r²SCAN+rVV10 gives AuTe2I (Pmma) a DOS at the Fermi level (SOC included) of 0.11 per eV per atom.
r²SCAN gives NiAs-type TiAs a highest phonon energy ħω_max of 36 meV.
HSE06+SOC predicts that electrons in AgIn3P2Se2 (P-4m2) has a (PF/τ)_max (300 K) of 1.2 ×10¹⁰ W/(m K² s), a (PF/τ)_max (600 K) of 3.2 ×10¹⁰ W/(m K² s) and a (PF/τ)_max (900 K) of 5.8 ×10¹⁰ W/(m K² s).
r²SCAN+rVV10 predicts that BiGa2Se4 (P4/nnc) (at a temperature of 600 K) has a frequency ω at which the normalized cumulative κL of 100 nm grains reaches 50% of 36 cm-1 and a frequency ω at which the normalized cumulative κL of 100 nm grains reaches 90% of 146 cm-1.
r²SCAN predicts that Pd5ZnS (P4/mmm) has a ρa(300 K) of 45 μΩ cm and a ρc(300 K) of 31 μΩ cm.
r²SCAN gives HoAuSn (F-43m) a Ho RMS displacement per axis at 298 K of 0.078 Å, an Au RMS displacement per axis at 298 K of 0.083 Å and a Sn RMS displacement per axis at 298 K of 0.077 Å.
r²SCAN predicts that Y6CrSi2S14 (P1) (at a temperature of 600 K) has a median mean free path (MFP) of heat-conducting phonons of 16 nm, a median group speed of heat-conducting phonon modes of 3.0 km s⁻¹ and a median phonon scattering time for heat-carrying modes of 4.0 ps.
r²SCAN predicts that Ti4ON3 (Pm-3m) has an unscreened plasma frequency of 7.7 eV, a root-mean-square Fermi velocity of 0.67 ×10⁶ m/s, a logarithmic moment ωln of the Eliashberg function of 25 meV, a ħω̄_2 of 32 meV, a product λ⟨ω²⟩ of electron-phonon coupling strength and mean-square phonon energy of 1300 meV² and a phonon energy at 50% of the integrated e-ph coupling strength λ of 22 meV.
r²SCAN+SOC gives holes in RbTmS2 (R-3m) a Seebeck coefficient S at T = 300 K and doping concentration 1e+18 cm⁻³ of 501 μV K⁻¹, a Seebeck coefficient S at T = 300 K and doping concentration 1e+19 cm⁻³ of 309 μV K⁻¹, a Seebeck coefficient S at T = 300 K and doping concentration 1e+20 cm⁻³ of 154 μV K⁻¹ and a Seebeck coefficient S at T = 300 K and doping concentration 1e+21 cm⁻³ of 46 μV K⁻¹.
HSE06+SOC predicts that holes in elpasolite Cs2NaYBr6 has a Seebeck coefficient S at T = 900 K and doping concentration 1e+18 cm⁻³ of 786 μV K⁻¹, a Seebeck coefficient S at T = 900 K and doping concentration 1e+19 cm⁻³ of 587 μV K⁻¹, a Seebeck coefficient S at T = 900 K and doping concentration 1e+20 cm⁻³ of 389 μV K⁻¹ and a Seebeck coefficient S at T = 900 K and doping concentration 1e+21 cm⁻³ of 195 μV K⁻¹.
r²SCAN predicts that Y3Sc2Ga3O12 garnet has an Y RMS displacement per axis at 0 K of 0.036 Å, a Sc RMS displacement per axis at 0 K of 0.039 Å, a Ga RMS displacement per axis at 0 K of 0.036 Å and an O RMS displacement per axis at 0 K of 0.054 Å.
r²SCAN+rVV10 predicts that HfCl4 (P2/c) (at 300 K) has a κ_lat of 0.71 W/(m K), a κL (isotopically pure) of 0.72 W/(m K), a phonon thermal conductivity for a grain size of 100 nm of 0.61 W/(m K), a thermal diffusivity of the lattice of 0.49 mm²/s, an isochoric volumetric heat capacity of 1.43 MJ/(m³ K) and a heat-capacity-weighted phonon–phonon linewidth in per cent of frequency of 3.6.